compound	system	functional	remark	core-level O 1s binding-energy shift (relative to its element's mean in the defect-free film) [eV]
amorphous indium gallium zinc oxide with an atomic ratio of In:Ga:Zn = 2:1:1	O atom (neighbours Zn at 1.96 Å (which has 4 O), In at 2.09 Å (5 O), In at 2.11 Å (7 O); 2.72 Å from the defect) at interstitial H (charge -1; as H on metal; nearest metals In at 1.8 Å, In at 1.9 Å, Zn at 2.7 Å, Zn at 3.0 Å and In at 3.2 Å)	HSE06 ΔSCF on r2SCAN geometries	not checked against measurements; a learned potential made the glass; usually not the lowest form at this charge; without the cell's charged background, about 0.2 eV higher per unit of positive charge	-1.01